DFT results

Task: estimate the hybrid DFT (HSE06) result for the (11-20) surface of Zr3C (R-3m) (6.5 Å film).
Answer: theoretical bandgap energy 0.00 eV

Task: estimate the hybrid DFT (HSE06) result for a (101)-oriented Zr₄NiBi₂ surface (I4/mcm, no. 140) (9.2-Å-thick slab).
Answer: theoretical bandgap energy 0.00 eV

Q: What does M06-2X give for Hg2MgBe2Se3Te2 (Cm)?
A: The theoretical bandgap energy is 3.58 eV.

Task: estimate the HSEsol result for a (001)-oriented Pd₅S₂ surface (C2/c, no. 15) (13.4-Å-thick slab).
Answer: theoretical bandgap energy 0.00 eV